Computed values

Task: estimate the PBEsol+D3(BJ) result for copper zinc silicon sulfide (space group Pmn2_1).
Answer: theoretical band gap 1.3 eV
As measured, it has a band gap of 2.94 eV (orthorhombic, wurtzite-derived).

Task: estimate the MACE-MPA-0 (machine-learned potential) result for SnPb4SeTe4 (space group C2/m) (+2% [001] uniaxial strain).
Answer: strain energy 1.481 meV atom⁻¹ and axial stress under uniaxial loading (tensile positive) 0.720 GPa

Q: What does DFT-PBEsol give for Nb2RuMo (space group C2/m)?
A: The Hill-averaged Poisson ratio is 0.318, the longitudinal sound velocity vl (polycrystalline) is 6.107 km s⁻¹, the polycrystalline shear wave velocity is 3.155 km s⁻¹ and the Debye temperature (elastic) is 418.9 K.

Q: What does DFT-r2SCAN give for MnFePtGa (space group F-43m) (remark: doubtful)?
A: The lowest optical-branch frequency at the BZ center (negative for an imaginary mode) is 150.5 cm⁻¹.

Task: estimate the MACE-MPA-0 (machine-learned potential) result for orthorhombic perovskite potassium niobate (-2.4% equibiaxial strain in (001)).
Answer: strain energy 13.81 meV atom⁻¹ and average in-plane stress (tensile positive) -6.869 GPa

Task: estimate the DFT-HSE06 result for CsBaP (space group P4/nmm).
Answer: theoretical smallest valence-to-conduction band gap at the same k-point 1.579 eV

Q: What does DFT-PBEsol give for NbPtCu4 (space group F-43m) (+0.8% equibiaxial strain in (110))?
A: The atomic volume is 13 Å³/atom.

Task: estimate the DFT-r2SCAN result for Cs2CaMgF6 (space group Fm-3m).
Answer: enthalpy of formation -3.6 eV atom⁻¹

Q: What does BLYP give for yttrium antimonide (space group P6_3/mmc) (remark: doubtful: it relaxed to a cell whose proportions differ from the given one's by over 8%)?
A: The enthalpy of formation is -1.0 eV atom⁻¹.
In experiments on YSb (NaCl type, Fm-3m), the formation enthalpy is -53 kcal/mol.

Q: What does GW (G0W0 from r2SCAN) give for Ag2HgCl2Br2 (space group C2)?
A: The theoretical smallest valence-to-conduction band gap at the same k-point is 2.953 eV.

Task: estimate the DFT-PBEsol result for MgHfAu2Si2 (space group P-6m2).
Answer: atomic volume 17 Å³/atom

Task: estimate the DFT-r2SCAN result for PB3O6 (space group C2) (remark: doubtful: two programs disagree under PBEsol).
Answer: lattice parameter a 7.051 angstrom and lattice parameter b 4.865 angstrom